Computed values

Q: What does r2SCAN give for diffusion of the Ni self-interstitial along the coincidence interface of NiAl(110) with N-terminated wurtzite AlN(000-1) (domain-matched at 8:11 surface unit cells, 12.4° twist, AlN carrying strains of 3.7% and -2.7%) (remark: this method missed its lab check; an idealized interface)?
A: The ΔE_seg (reference: same defect in bulk NiAl, negative = segregation favored) is -3.43 eV.